At the HSE level, Y₂RhSn(100) (space group P2₁/m, no. 11) (t_film = 11.6 Å) shows a calculated energy band gap of 0.00 eV. At the HISS level, RbK₃Na₂As₂(11-20) (space group P3m1, no. 156) (t_film = 10.6 Å) shows a calculated energy band gap of 0.74 eV. At the GGA-PBEsol level, Na₂CuCl₃ (space group I4/mmm, no. 139) shows a calculated energy band gap of 1.19 eV. According to HSEsol, SrIrNiZn (space group R3m) has a calculated energy band gap of 0.00 eV. According to r²SCAN, the (101) surface of Hf5TiRh4 (space group P4/mmm) (9.6 Å film) has a calculated energy band gap of 0.00 eV. According to HSE, CaNbIr₂Al (space group F222, no. 22) has a calculated energy band gap of 0.00 eV. At the GGA-PBEsol level, Ac₂S₂Te(10-11) (space group P-3m1, no. 164) (t_film = 11.1 Å) shows a calculated energy band gap of 1.19 eV. According to HSE, RbHgBr₃(001) (space group C2/m, no. 12) (t_film = 20.4 Å) has a calculated energy band gap of 3.53 eV.